With WC+SOC, we obtain for Bi2Ir (Fm-3m) a calculated band gap of 0.00 eV. In the lab, Bi2Ir (phase not stated) shows a band gap of 0 eV (a metal, no gap).
Calculations on RuRh2Ag (P3m1) (at the lattice parameters of RuCo2Ag) with GGA-PBEsol yield a density of states within about 0.2 eV of the Fermi energy of 1.163 states/eV per atom and a mean Fermi speed of 3.467 10⁵ m/s.
With GGA-PBEsol, we obtain for Cu2CdTiSTe3 (Cm) a Debye temperature derived from elastic moduli of 170.7 K.
Calculations on Ta5Ru (C2/m) (+1.5% axial strain in the [010] direction) with PET-OMat-S (machine-learned potential) (remark: without LO-TO splitting) yield a highest Γ-point phonon frequency of 194 cm^-1.
With optB88-vdW, we obtain for BaNiF6 (R-3m) (+1% axial strain in the [1-100] direction) an E_strained − E_unstrained of 0.301 meV atom⁻¹ and an axial stress under uniaxial loading (tensile positive) of 0.709 GPa.
Calculations on ordered In0.6Al0.4As0.2Sb0.8 (R3m) (at 1.5 GPa) with r²SCAN yield a relative change in volume ΔV/V0 of -2.778 %.
Calculations on ordered AuBr0.5I0.5 (P-42_1m) (+1% axial strain in the [110] direction) with HSE06+D3(BJ) (remark: doubtful: it relaxed to a cell whose proportions differ from the given one's by over 8%) yield a calculated minimum direct band gap of 2.727 eV, an E_strained − E_unstrained of 0.145 meV atom⁻¹ and an axial stress under uniaxial loading (tensile positive) of 0.157 GPa.
Calculations on La2GaGe (Fm-3m) with GGA-PBEsol yield an average volume per atom of 25.4 A^3/atom.
Calculations on Ti3AuN2 (P6_3/mmc) with MACE-MPA-0 (machine-learned potential) yield a Hill shear modulus of 72.12 GPa, an aggregate Young's modulus Y (VRH) of 190.2 GPa, a second-order elastic constant C11 of 294.4 GPa, a second-order elastic constant C12 of 103.0 GPa, a second-order elastic constant C13 of 122.3 GPa and a second-order elastic constant C33 of 288.0 GPa.
Calculations on InPbSb2 (R-3m) with GGA-PBEsol yield a ΔHf of 0.03 eV atom⁻¹.
Calculations on KTlPb2Cl6 (R3) with LDA (remark: doubtful: it relaxed to a cell whose proportions differ from the given one's by over 8%) yield a lowest zone-center optical phonon frequency (negative if imaginary) of 38.75 cm^-1.
With HISS, we obtain for VTi3C2Si2 (Pmm2) a calculated band gap of 0.00 eV.